According to DFT-PBEsol, the (11-20) face of MgZn$_4$S$_4$Te [R3m, no. 160] (5.9-Å-thick slab) has a computed smallest valence-to-conduction band gap at the same k-point of 2.231 eV.
According to DFT-HSE06, Sc$_2$CrH$_6$ [Fm-3m, no. 225] has a computed smallest valence-to-conduction band gap at the same k-point of 1.500 eV.
At the DFT-HSE06 level, the (010) face of ZnInNO [Pmc2$_1$, no. 26] (5.8-Å-thick slab) (remark: doubtful: the cells may differ in a second way, such as a distortion that only some of them made, so their differences needn't come from the stated change) shows a computed smallest valence-to-conduction band gap at the same k-point of 1.945 eV.
At the HISS level, the (010) surface of Hg3S2Se [Cc] (6.3 Å film) shows a computed smallest valence-to-conduction band gap at the same k-point of 1.935 eV.
At the DFT-HSE06 level, the (010) face of MgZn$_3$SeTe$_3$ [Cm, no. 8] (6.4-Å-thick slab) shows a computed smallest valence-to-conduction band gap at the same k-point of 3.014 eV.
According to DFT-HSE06, the (100) face of FrAuSe [Cmcm, no. 63] (10.9-Å-thick slab) has a computed smallest valence-to-conduction band gap at the same k-point of 2.275 eV.
According to DFT-r2SCAN, MgPb$_3$S$_2$Se$_2$ [R3m, no. 160] has a computed smallest valence-to-conduction band gap at the same k-point of 0.811 eV.
At the DFT-HSE06 level, the (110) face of RbCl$_2$F [P4/mmm, no. 123] (8.4-Å-thick slab) shows a computed smallest valence-to-conduction band gap at the same k-point of 4.286 eV.
At the HSE03 level, the Ba₄AsBr₅(100) surface [Immm] (4.9 Å film) shows a computed smallest valence-to-conduction band gap at the same k-point of 2.125 eV.
At the DFT-PBEsol level, the (100) surface of Fr2VOF5 [I4mm] (6.3 Å film) shows a computed smallest valence-to-conduction band gap at the same k-point of 3.037 eV.
According to r2SCAN+D4+SOC, InAl2As2Sb [I-4m2] has a computed smallest valence-to-conduction band gap at the same k-point of 1.011 eV.
At the vdW-DF3-opt1 level, the (11-20) surface of LiNbO3-type MgTiO3 [R3c] (5.1 Å film) shows a computed smallest valence-to-conduction band gap at the same k-point of 3.451 eV. When bulk MgTiO3 (R-3) is measured, the band gap is 3.7 eV (298 K).